Compound & System & Method & Remark & log10 of the reactive sticking coefficient at 300 °C, neglecting site blocking by the layer \\
\hline
reaction RuCp2* → Ru(cyclo[CCHCHCHCH])(Cp)* + H* on Ru(0001) precovered with 3.8 CO per nm² & 1.59 nm² cell & harmonic transition-state theory on RPBE//rev-vdW-DF2 & any barrier to entering the layer is left out; may be too fast, as any rise to the separated fragments isn't counted & -8.8 \\
the reaction Ir(EtCp)(cod)* → Ir(cyclo[CCH2CH2CHCHCH2CH2CH])(EtCp)* + H* on Ir(211) precovered with 7.7 O per nm² & 1.82 nm² cell, cod: 1,5-cyclooctadiene & harmonic transition-state theory on rev-vdW-DF2 & this method missed its lab check on clean surfaces' barriers; the barrier may be too high, as the path starts above the reactants' lowest state; any barrier to entering the layer is left out; may be too fast, as any rise to the separated fragments isn't counted & -2.0 \\
the reaction Al(CH3)2Cl* → Al(CH3)Cl* + CH3* on Al/Ni-terminated NiAl(110) precovered with 2.4 acac per nm² & 1.64 nm² cell, acac: acetylacetonate & harmonic transition-state theory on RPBE//rev-vdW-DF2 & the saddle has no imaginary mode on a rigid slab; may be too fast, as any rise to the separated fragments isn't counted & -17.7 \\
reaction MoHCp(CO)3* → MoH(CO)3* + (Cp)* on Mo(110) precovered with 11.4 O per nm² & 1.75 nm² cell & harmonic transition-state theory on r2SCAN+rVV10//rev-vdW-DF2 & the same calculation in rev-vdW-DF2 missed its lab check on clean surfaces' barriers; the layer has a lower arrangement that the search missed; the barrier may be far too high, as the path may not begin at the reactant's lowest pose; the layer rearranges into a higher form than its reference, and a lower one may exist; DFT didn't follow the whole path; may be too fast, as any rise to the separated fragments isn't counted & -15.3 \\
bond-breaking step HCOOH* → CHOH* + oxygen adatom on rhodium (111) with a preadsorbed PF3 density of 3.0 nm⁻² & 1.01 nm² cell & harmonic transition-state theory on r2SCAN+rVV10//rev-vdW-DF2 & the same calculation in rev-vdW-DF2 missed its lab check on clean surfaces' barriers; the barrier may be too high, as the path starts above the reactants' lowest state; any barrier to entering the layer is left out; the slab's lower magnetic state isn't used & -4.7 \\
the reaction ScCp3* → ScCp2* + (Cp)* on Al/Sc-terminated Al3Sc(111) precovered with 2.5 CH3CH(CH2)CH3 per nm² & 2.03 nm² cell & harmonic transition-state theory on optB88-vdW//rev-vdW-DF2 & the same calculation in rev-vdW-DF2 missed its lab check on clean surfaces' barriers; the barrier may be too high, as the path starts above the reactants' lowest state; any barrier to entering the layer is left out; only an estimate, as no saddle converged; may be too fast, as any rise to the separated fragments isn't counted & 0.0 \\